r²SCAN + transition-state theory run on H interstitial in an amorphous In-Zn mixed oxide (In:Zn = 2:1 by moles of metal), independent structural model 7 with 168 atoms (remark: a learned potential made the glass; not checked against measurements) finished: D(H⁺)/D(D⁺) at 200 °C = 1.9, D(H⁺)/D(D⁺) at 300 °C = 1.7, D(H⁺)/D(D⁺) at 400 °C = 1.6
r²SCAN + transition-state theory run on interstitial H in amorphous SnO2, 156-atom sample no. 2 (remark: a learned potential made the glass; not checked against measurements) finished: D(H⁺)/D(D⁺) at 100 °C = 1.1, D(H⁺)/D(D⁺) at 200 °C = 1.2, D(H⁺)/D(D⁺) at 300 °C = 1.2, D(H⁺)/D(D⁺) at 400 °C = 1.3